Calculated properties

Crystal	Space group	Case	Method	Result
2H-copper scandium oxide	-	-2% biaxial strain parallel to (0001)	DFT (PBEsol)	energy relative to the unstrained cell 8.436 meV/atom
Ge2 S1 Sc2 Te4	#160	-	rev-vdW-DF2	formation energy -0.72 eV per atom